First-principles data

Q: What does r2SCAN give for AgCrTe2 in R3m?
A: The maximum atom-resolved spin moment is 3.206 μ_B.

Task: estimate the revPBE result for a neutral magnesium vacancy (V_Mg) in Na2MgSn in P6_3/mmc (under +1.5% of biaxial strain in the (0001) plane, 32-atom cell).
Answer: maximum atom-resolved spin moment 0.002 μ_B

Task: estimate the PBEsol result for TiNbO4 in I-4m2.
Answer: maximum atom-resolved spin moment 0.350 μ_B

Q: What does PBEsol give for EuGa4 in I4/mmm?
A: The maximum atom-resolved spin moment is 6.739 μ_B.